DFT results

## Co6VGe6 in P6/mmm
r2SCAN+rVV10 results
remark: doubtful: it includes the strain energy of another functional's geometry
heat of formation: -0.09 eV/atom

## TaK3SeTe3 in Cmc2_1, Cm order with 39% unlike pairs
SevenNet-0 (machine-learned potential) results
heat of formation: -0.87 eV/atom

## Sn2Ir5 in P4/mmm
r²SCAN results
heat of formation: 0.20 eV/atom

## AlSH in P-6m2
PET-OMAD-S (machine-learned potential) results
heat of formation: -0.28 eV/atom

## FeMo4Hf5 in P4/mmm
MS-PBEl results
remark: doubtful: it includes the strain energy of another functional's geometry
heat of formation: -0.03 eV/atom

## Fe5Si in P-3m1
GGA-PBEsol results
heat of formation: -0.26 eV/atom

## SrTeSe2 in P4mm
r²SCAN results
heat of formation: -1.10 eV/atom

## Bi2Al2Au5Co in P3m1
r²SCAN results
heat of formation: 0.01 eV/atom